Simulation summary

Q: What does CHGNet 0.3.0+D3(BJ) (machine-learned potential) give for the gallium aluminum nitride GaAlN2 in I-42d ((100) in-plane biaxial strain of +1.6%)?
A: The volume per atom is 11 Å3/atom.